Calculated properties

We ran r²SCAN on the (110) surface of MoCoGa (F-43m) (7.9 Å film) and found that its specific surface energy is 2.7 J m⁻².
When the (100) surface of Cu2ZrS3 (C2/m) (9.1 Å film) is calculated with SevenNet-l3i5 (machine-learned potential), the specific surface energy is 0.3 J m⁻².
We ran r²SCAN on ordered Ga₀.₇Al₀.₃ (100) (No. 12) (7.4 Å film) and found that its specific surface energy is 0.7 J m⁻².
We ran r²SCAN+rVV10 on the (110) surface of TaV2Mn3 (P4/mmm) (8.2 Å film) (remark: doubtful: it includes the strain energy of another functional's geometry) and found that its specific surface energy is 2.7 J m⁻².
When the (100) surface plane of lithium monoarsenide (LiAs) (No. 14) (10.2 Å film) is calculated with WC (remark: doubtful: it includes the strain energy of another functional's geometry), the specific surface energy is 0.3 J m⁻².
We ran PBEsol+D3(BJ) on S2 Se1 Zn3 (110) (No. 36) (7.6 Å film) (remark: doubtful: it includes the strain energy of another functional's geometry) and found that its specific surface energy is 0.7 J m⁻².
When Al3 Cu1 Y2 (010) (No. 8) (8.9 Å film) is calculated with HSE (remark: doubtful: it includes the strain energy of another functional's geometry), the specific surface energy is 1.4 J m⁻².
When the (11-20) surface of TiMo2SiC4 (P3m1) (8.3 Å film) is calculated with PET-OMAD-S (machine-learned potential), the specific surface energy is 2.0 J m⁻².
When In2 O5 Sn1 (001) (No. 63) (5.2 Å film) is calculated with MACE-MPA-0+D3(BJ) (machine-learned potential), the specific surface energy is 1.5 J m⁻².
We ran HSE on ordered Mg₀.₂Cd₀.₄Hg₀.₄S (100) (No. 119) (4.1 Å film) and found that its specific surface energy is 0.3 J m⁻².
When Ir4 Mo5 Ni1 (101) (No. 123) (10.8 Å film) is calculated with r²SCAN, the specific surface energy is 3.1 J m⁻².
We ran WC on Co5 Fe1 Ni2 (100) (No. 139) (6.9 Å film) (remark: doubtful: it includes the strain energy of another functional's geometry) and found that its specific surface energy is 3.2 J m⁻².
We ran optB88-vdW on B1 Pd2 (010) (No. 58) (7.6 Å film) (remark: doubtful: it includes the strain energy of another functional's geometry) and found that its specific surface energy is 1.8 J m⁻².
We ran HSE on Co1 Nb4 Ru5 (010) (No. 12) (8.4 Å film) (remark: doubtful: it includes the strain energy of another functional's geometry) and found that its specific surface energy is 2.9 J m⁻².
We ran HISS on the (101) surface of CuAl5 (P4/mmm) (8.2 Å film) (remark: doubtful: it includes the strain energy of another functional's geometry) and found that its specific surface energy is 1.2 J m⁻².
When Ag1 In2 Sn2 (100) (No. 107) (13.0 Å film) is calculated with PET-OMat-S (machine-learned potential) (remark: doubtful: the cell, or its vacuum, may be too small for this result), the specific surface energy is 0.3 J m⁻².